First-principles data

formula	space group	system	method	remark	net magnetic moment [μB/atom]
Cs2MoF5	P4/mmm	+1.5% biaxial strain in the (001) plane	GGA-PBEsol	not the ground state	0.38
triclinic CaReBr5Cl	P1, No. 1	-	r²SCAN+rVV10	not the ground state	0.38